Calculated properties

With r2SCAN+rVV10, we obtain for the band of the skeletal bend at C bonded to three C and Hf (mixed with the motion of the slab's own bonds; the lower in wavenumber of 2 such; 2 modes per cell) at the reacting site after the step Si-H* + Hf(MeCp)2Me(OMe) → Si-Hf(MeCp)2(OMe)* + CH4 on H-terminated Si(100)-(2×1) (one H per dimer atom) (slab model with a cell area of 1.2 nm²) (remark: the product may have lower forms; less sure, as it couples to atoms that were held) a portion of the band attributable to the stated motion of 36 %.

Calculations on the band of the rock of CH3 bonded to Si (mixed with the antisymmetric Si-C stretch of CH3 bonded to Si; the 2nd highest in wavenumber of 3 such; 2 modes per cell) at the reacting site before the step O-SiMe3* + SiH2Cl2 → O-SiH2Cl* + SiMe3Cl (earlier: SiMe3(NMe2) binds at O-H and loses NMe2 as HNMe2) on Q³ α-cristobalite SiO2(101) surface (4.9 SiOH nm⁻²) (slab model with a cell area of 1.6 nm²) with r2SCAN+rVV10 yield a portion of the band attributable to the stated motion of 58 %.